Calculated properties

crystal  system  functional  remark  integrated s spin density within the atom's PAW sphere [electrons]  atomic p spin population (PAW sphere) [electrons]  on-site d spin population (PAW sphere) [electrons]
amorphous InGaZnO4  Ga atom (neighbours O at 1.83, 1.85, 1.90 and 1.90 Å; nearest metal Zn at 3.01 Å; 4.36 Å from the defect) at an O vacancy (charge +1; the missing O was bonded to 2 In, 1 Ga and 1 Zn; nearest metals In at 2.0 Å, Zn at 2.2 Å, Ga at 2.3 Å, In at 2.8 Å and Zn at 3.2 Å)  r²SCAN  a learned potential made the glass; it may ionize in a larger cell; this form is never the stable one in HSE06  0.007  0.006  0.001